DFT results

## Sr2CaAg3 (space group P-3m1)
PET-OMAD-S (machine-learned potential) results
minimum optical phonon frequency ω_min at the Γ point (imaginary modes negative): 37.30 cm^-1

## Na2S3SeTa2 (space group P3m1)
PET-OMAD-S (machine-learned potential) results
minimum optical phonon frequency ω_min at the Γ point (imaginary modes negative): 38.71 cm^-1

## Mg2Pb3S3Se2 (space group R-3m)
PBEsol results
minimum optical phonon frequency ω_min at the Γ point (imaginary modes negative): 36.63 cm^-1

## As2CuY (space group I4/mmm)
SevenNet-l3i5 (machine-learned potential) results
minimum optical phonon frequency ω_min at the Γ point (imaginary modes negative): -60.87 cm^-1